Calculated properties

WC predicts that TiMoH (Cm) (-3% [001] uniaxial strain) has a density of states within about 0.2 eV of the Fermi level of 0.709 states/eV per atom and a mean Fermi velocity of 3.600 10⁵ m/s.

DFT-PBE gives Pb$_2$NbZrO$_6$ (P4/mmm) (+2% equibiaxial strain in (001), other strain components zero) a density of states within about 0.2 eV of the Fermi level of 0.388 states/eV per atom, an energy relative to the unstrained cell of 12.95 meV/atom and a mean in-plane stress, positive in tension of 6.781 GPa.

DFT-r2SCAN gives SrSc$_2$PbO$_6$ (P4/mmm) a density of states within about 0.2 eV of the Fermi level of 0.955 states/eV per atom.

DFT-PBEsol predicts that Fe$_4$Co (Fmmm) ([100]–[010] shear strain: +6.75%) (remark: doubtful) has a density of states within about 0.2 eV of the Fermi level of 0.951 states/eV per atom.

DFT-r2SCAN predicts that Ga$_4$N$_3$Sb (Amm2) (remark: doubtful) has a density of states within about 0.2 eV of the Fermi level of 0.150 states/eV per atom.

optB88-vdW predicts that MoHfP$_2$ (P$\bar{3}$m1) (+2.4% [11$\bar{2}$0] uniaxial strain) has a density of states within about 0.2 eV of the Fermi level of 0.468 states/eV per atom, an energy relative to the unstrained cell of 5.083 meV/atom and a uniaxial stress, positive in tension of 3.942 GPa.

WC predicts that Ta$_2$NbGe$_6$ (C222) has a density of states within about 0.2 eV of the Fermi level of 0.379 states/eV per atom.

rSCAN gives TiSi$_2$ (Fm$\bar{3}$m) a density of states within about 0.2 eV of the Fermi level of 1.053 states/eV per atom and a mean Fermi velocity of 3.772 10⁵ m/s.

DFT (LDA) gives Hf$_2$MoSi$_6$ (I4/mmm) a density of states within about 0.2 eV of the Fermi level of 0.376 states/eV per atom.

DFT-r2SCAN predicts that NbSn$_2$O$_6$ (P$\bar{3}$m1) has a density of states within about 0.2 eV of the Fermi level of 0.335 states/eV per atom.

DFT-r2SCAN gives CrMoC$_2$ (P4/mmm) a density of states within about 0.2 eV of the Fermi level of 0.334 states/eV per atom, a mean Fermi velocity of 4.949 10⁵ m/s, a spin polarisation near the Fermi level of -19.24 %, a shear modulus (Hill average) of 179.0 GPa, a Young's modulus (Hill average) of 447.4 GPa and an elastic constant C11 of 545.4 GPa.

DFT-PBEsol predicts that Ta$_3$Al$_2$C$_3$Si$_2$ (R3m) (+1.5% equibiaxial strain in (10$\bar{1}$0), other strain components zero) has a density of states within about 0.2 eV of the Fermi level of 0.237 states/eV per atom, an energy relative to the unstrained cell of 7.827 meV/atom and a mean in-plane stress, positive in tension of 6.561 GPa.